Computed values

r2SCAN gives a neutral Cd vacancy (site 1 of 2) in Cd3Zn2O5 in R-3m (30-atom cell) a density of states within about 0.4 eV of the Fermi level of 0.349 states/eV per atom.
r²SCAN+rVV10 gives Ni₂CuI₆ in C2/m, no. 12 (remark: not the ground state; doubtful: it includes the strain energy of another functional's geometry) a formation energy of -0.51 eV per atom.
PW91 gives the (110) surface of FeCoPd2 in Pmmm (6.6 Å film) a work function of 4.72 eV.
HSE06@PBE predicts that a (0001)-oriented slab of SiO₂ (≈7-Å-thick layer) has an electron affinity of 4.52 eV.
PET-MAD-S 1.6 (machine-learned potential) predicts that ordered InAs₀.₇₅Sb₀.₂₅ in P-43m, no. 215 has a Vickers hardness (empirical estimate) of 3.378 GPa, a longitudinal speed of sound in a polycrystal of 3.819 km/s, a transverse speed of sound in a polycrystal of 2.002 km/s and an elastic Debye temperature of 214.6 K.
revTPSS gives a neutral tellurium vacancy (VTe) in Sb₂Se₂Te in R3m, no. 160 (biaxially strained by +2% in the (0001) plane, supercell of 35 atoms, pure-element chemical potentials) (remark: doubtful: it includes the strain energy of another functional's geometry) a formation energy of 1.37 eV.
PBEsol predicts that InGaN2 in P3m1 has a lattice constant a of 3.356 Å and a lattice constant c of 5.503 Å.
PBE gives ordered Mg₀.₅Cd₀.₅Te(11-20) surface in R3m, no. 160 (thickness t = 13.9 Å) a mean distance to the nearest neighbour of 2.797 Å, a distance between the film's outermost nuclei of 12.12 Å and a shortest distance between two atoms of 2.757 Å.
SevenNet-0 (machine-learned potential) gives Ge5Si3 in P3m1 a formation energy of -0.01 eV per atom.
PBE gives CuAlNCl in P3m1 an elastic constant C33 of 201.6 GPa, an elastic constant C44 of 17.65 GPa, a Poisson's ratio (Hill average) of 0.336, a longitudinal speed of sound in a polycrystal of 6.279 km/s, a transverse speed of sound in a polycrystal of 3.119 km/s and an elastic Debye temperature of 430.1 K.
LDA predicts that a tellurium-for-iodine substitution (TeI) (site 1 of 6) in Cu₅AgI₆ in Pm, no. 6 (16.7% Te substitution) has a calculated widest gap near the Fermi level of 1.270 eV and a calculated gap between filled and empty levels of 0.000 eV.
PBE gives perovskite NiCaH₃ a density of states within about 0.4 eV of the Fermi level of 0.168 states/eV per atom.
HSEsol predicts that ordered In₀.₇₅Ga₀.₂₅N(0 1 0) surface in Cm, no. 8 (thickness t = 6.9 Å) has an electron affinity of 4.54 eV.
rev-vdW-DF2 gives a 2D sheet of ordered W₀.₅Mo₀.₅Te₂ in Pmn2₁, no. 31 (1L) a density of states within about 0.2 eV of the Fermi level of 0.165 states/eV per atom.
r2SCAN gives a chlorine-for-oxygen substitution (ClO) (site 5 of 5) in WHfO₅ in Pm, no. 6 (substitution level 1/20) a density of states within about 0.4 eV of the Fermi level of 0.064 states/eV per atom.
LAK predicts that a 2D sheet of GeBiSbTe₄ in R3m, no. 160 (1L) (remark: doubtful: it includes the strain energy of another functional's geometry) has a formation energy of -0.01 eV per atom.
rev-vdW-DF2 predicts that an antimony-for-germanium substitution (SbGe) in Ge₂SiC in P-4m2, no. 115 (substitution level 1/16) (remark: doubtful: it includes the strain energy of another functional's geometry) has a substitution energy of 1.07 eV.
HSE06@PBE predicts that ordered Hg₀.₅Zn₀.₅S in P3m1, no. 156 has a calculated smallest direct gap of 1.304 eV.
optB86b-vdW gives a neutral Co-on-Pt antisite in Co3PtGeSi3 in R3 (32-atom cell) a density of states within about 0.4 eV of the Fermi level of 0.394 states/eV per atom.
MACE-MPA-0 (machine-learned potential) gives a neutral gallium-on-indium antisite (GaIn) in ordered In₀.₅Ga₀.₅As in P3m1, no. 156 (pure-element reservoirs, 36-atom supercell) a formation energy of -0.23 eV.
PBE predicts that a neutral oxygen vacancy (VO) in zircon (ZrSiO₄) (cell size N_atoms = 36) has a calculated widest gap near the Fermi level of 2.714 eV and a calculated gap between filled and empty levels of 2.714 eV. When undoped ZrSiO4 (body-centred tetragonal, I41/amd) is measured, the band gap is 6.5 eV (approximate experimental value).
SevenNet-l3i5 (machine-learned potential) predicts that Pt₄PdNiGe₃ in Pm, no. 6 has a shear modulus (Hill average) of 19.00 GPa, a Young's modulus (Hill average) of 54.87 GPa and a highest zone-centre vibration of the computed cell of 253.0 cm⁻¹.
MACE-MPA-0 (machine-learned potential) predicts that a phosphorus-for-carbon substitution (PC) in TiHf₂CN₂ in P3m1, no. 156 (substitution level 1/4) has a substitution energy of 1.06 eV.
rSCAN predicts that CsSnI2Br perovskite in P4/mmm has a formation energy of -1.24 eV per atom.